DFT results

1. O$_5$Sc$_2$Sr$_2$ [#123], -1% uniaxial strain along [100]: HSE06 (remark: doubtful) hole mass (harmonic mean over directions) 1.122 m_e
2. MoNb$_2$Ti [#123]: LDA density of states within about 0.2 eV of the Fermi level 1.321 states/eV per atom, mean Fermi velocity 4.091 10⁵ m/s
3. Sc5Co4Sb [P4/mmm], spins alternating (110) planes: PBEsol+SOC (remark: doubtful) density of states within about 0.4 eV of the Fermi level 0.583 states/eV per atom, largest spin moment on one atom 0.005 μB, energy relative to the ferromagnetic start -2.42 meV per Co atom
4. IInO$_6$Pb [#149]: PBEsol volume 14.9 Å³ per atom
5. AgCo$_5$Cu [#107]: r²SCAN density of states within about 0.2 eV of the Fermi level 0.763 states/eV per atom, spin polarisation near the Fermi level -65.23 %, largest spin moment on one atom 2.018 μB
6. AgCuNi$_{12}$Zn$_2$ [#65], -2.25% biaxial strain in the (001) plane: optPBE-vdW density of states within about 0.4 eV of the Fermi level 1.303 states/eV per atom, spin polarisation near the Fermi level -38.03 %, largest spin moment on one atom 0.441 μB
7. Al$_5$Cr$_2$V$_2$ [#71], -1% biaxial strain in the (001) plane: rVV10 magnetic moment 0.19 μB per atom
8. NbS$_2$Se$_2$W [#6], +1.6% biaxial strain in the (001) plane: LDA computed band gap 0.00 eV
9. C$_2$GaTi$_3$ MAX phase: r²SCAN density 5.249 g/cm³, mean distance to the nearest neighbour 2.223 Å, lattice constant a 3.082 Å, lattice constant c 18.26 Å, mean distance from the Ti site to its first shell of neighbours 2.139 Å
10. ZnTe [F-43m], +1.2% shear strain between [110] and [001]: HISS computed smallest direct gap 2.611 eV, hole mass (harmonic mean over directions) 0.242 m_e, energy relative to the unstrained cell 0.425 meV/atom, shear stress 0.427 GPa; vs measured: unstrained ZnTe (F-43m): band gap = 2.26 eV (bulk), hole mass = 0.65 m_e (298 K)
11. GePRu$_2$Y [#107]: r²SCAN density of states within about 0.2 eV of the Fermi level 0.328 states/eV per atom
12. Al$_2$CuPt [#67]: PET-OMat-S (machine-learned potential) (remark: without LO-TO splitting) highest zone-center phonon 391 cm⁻¹
13. InSr [#63]: PET-OMAD-S (machine-learned potential) bulk modulus 27 GPa
14. InPdSr [#62]: r²SCAN bulk modulus 58 GPa
15. AsO$_6$Y$_3$ [#148]: HSE06 computed smallest direct gap 3.914 eV
16. Zr2Nb2CN3 [Imm2]: SevenNet-l3i5 (machine-learned potential) shear modulus (Hill average) 99.08 GPa, Young's modulus (Hill average) 256.9 GPa, Poisson's ratio (Hill average) 0.296, longitudinal speed of sound in a polycrystal 6.930 km/s, transverse speed of sound in a polycrystal 3.729 km/s, elastic Debye temperature 536.9 K
17. C$_4$N$_5$S$_3$ [#2], at 1.5 GPa: r²SCAN density of states within about 0.4 eV of the Fermi level 0.166 states/eV per atom
18. FeMg$_2$O$_6$Ru [#146], R3 order with 100% unlike pairs: HSE06 (remark: doubtful: the run may have ended in a false, metastable or unconverged electronic or spin state) largest spin moment on one atom 2.148 μB
19. MgMn$_4$S$_3$Se$_2$ [#160]: MACE-MPA-0 (machine-learned potential) (remark: not the ground state) lowest optical phonon at the zone centre (negative if imaginary) 27.31 cm⁻¹
20. PdRh$_3$ [#44]: PBEsol volume 13.8 Å³ per atom
21. Li$_7$O$_6$Ta [#146], +1% biaxial strain in the (10-10) plane, other dimensions held: GW (G₀W₀@r2SCAN) computed band gap 6.96 eV
22. Ag$_2$BaGeSSe$_3$ [#8], +0.75% biaxial strain in the (010) plane: r²SCAN volume 26.3 Å³ per atom
23. CuHfNb$_2$ [#123]: PBEsol (remark: without LO-TO splitting) highest zone-center phonon 210 cm⁻¹
24. NS2 [P42nm]: HSEsol computed band gap 2.10 eV